Computed values

[rev-vdW-DF2] reaction H2* → 2 H* on Mo(110) precovered with 2.3 PhEt per nm², 1.75 nm² cell, PhEt: ethylbenzene (remark: this method missed its lab check on clean surfaces' barriers; the clean surface's cell may differ in width): energy of the transition state less that on the clean surface, both relative to the gas = 0.00 eV
[r2SCAN+rVV10//rev-vdW-DF2] reaction H2* → 2 H* on Si-terminated C54-TiSi2(111) precovered with 8.8 Si per nm², 1.36 nm² surface supercell (remark: the same calculation in rev-vdW-DF2 missed its lab check on clean surfaces' barriers; DFT didn't follow the whole path; it binds differently on the clean surface): energy of the transition state less that on the clean surface, both relative to the gas = 0.68 eV